Calculated properties

| crystal | symmetry | case | functional | remark | result | observed |
|---|---|---|---|---|---|---|
| CuBe intermetallic | No. 221 | spin-orbit: if heavy | r2SCAN meta-GGA | - | logarithmic mean energy of the phonons that couple in r2SCAN, with any correction for spin-orbit coupling 29.2 meV; product of λ and the phonons' mean square energy in r2SCAN, with any correction for spin-orbit coupling 498 meV² | - |
| baryte (BaSO<sub>4</sub>) | - | - | HSE06 hybrid DFT | - | calculated band gap 8.26 eV | - |
| Ag<sub>2</sub>Bi<sub>2</sub>WO<sub>7</sub> (silver bismuth tungsten oxide) | No. 9 | (310) surface plane | r²SCAN+rVV10 | - | surface energy 0.75 J/m² | - |
| MgPtO<sub>3</sub> (magnesium platinum oxide) | No. 12 | - | r2SCAN meta-GGA | - | density 7.63 g/cm³; energy above competing phases 73 meV/atom; cohesive energy 4.70 eV/atom | - |
| CaGe<sub>5</sub>P<sub>6</sub>Se<sub>18</sub> | No. 1 | - | r²SCAN+rVV10 | - | calculated band gap 1.82 eV | - |
| BaGeAs2 | I-42d | (211) surface | r2SCAN meta-GGA | may be polar | surface energy 0.57 J/m² | - |
| Pb4MgS5 | I4/m | - | r²SCAN, of the electrons alone, at long wavelengths | - | refractive index 3.296; birefringence 0.177 | - |
| Cu<sub>8</sub>Al<sub>2</sub>Si (copper aluminum silicide) | No. 12 | - | r2SCAN meta-GGA | - | width of the hyperbolic range of photon energy 0.00 eV; chroma C* 4; lightness L* 81; redness a* 4; yellowness b* 2; least plasma energy over polarisations 6.81 eV | - |
| ZnB₂O₄ | #82 | (123)-oriented surface | r2SCAN meta-GGA | may be polar | surface energy 1.21 J/m² | - |
| RbGeSbO<sub>5</sub> | No. 33 | - | r²SCAN, an upper bound | - | depth of the polar well 4.1 meV per atom; barrier to reversing the polarisation 4.1 meV per atom | - |
| Li<sub>2</sub>MgSe<sub>2</sub> (lithium magnesium selenide) | No. 137 | bands: hse06, direction: fastest, kelvin: 300, field: 100, length: 50 | ensemble Monte Carlo (on r²SCAN's valleys corrected by HSE06) | - | maximum drift velocity of electrons 1.42 10⁷ cm/s; field at which electrons reach 90% of their maximum velocity 120 kV/cm; fall of the electrons' velocity between the field of its maximum and twice that field 12 %; drift velocity of electrons at 100 kV/cm 1.20 10⁷ cm/s; mean energy of electrons at 100 kV/cm 0.099 eV; mean velocity of electrons over their first 50 nm at 100 kV/cm 1.15 10⁷ cm/s | - |
| Be<sub>2</sub>Zn<sub>7</sub>As<sub>6</sub> (beryllium zinc arsenide) | No. 4 | - | r2SCAN meta-GGA | - | calculated band gap 0.38 eV | - |
| Ba<sub>2</sub>CdTaO<sub>6</sub> (barium cadmium tantalum oxide) | No. 225 | - | r2SCAN meta-GGA | - | volume 14.7 Å³ per atom | - |
| HoRuB2 | Pnma | - | r2SCAN meta-GGA | - | logarithmic mean energy of the phonons that couple in r2SCAN 24.9 meV; London penetration depth without defects in r2SCAN 134 nm; coherence length without defects in r2SCAN 5 nm; spread of the superconducting gap over the Fermi surface in r2SCAN 46 %; product of λ and the phonons' mean square energy in r2SCAN 1641 meV²; thermodynamic critical field at 0 K 388 mT | - |
| K2SnTe5 | I4/mcm | - | r2SCAN meta-GGA | - | density 4.84 g/cm³; energy above competing phases -9 meV/atom; cohesive energy 2.69 eV/atom | density 5.08 g/cm³ (tetragonal, direct density measurement) |
| ZnSiTeO6 | P42nm | - | r2SCAN meta-GGA | - | net moment 0.00 μB per atom | - |